First-principles data

We ran GGA-PBEsol on Ag1 Au3 Sn2 (Cmcm, #63) and found that its average volume per atom is 21.4 A^3/atom.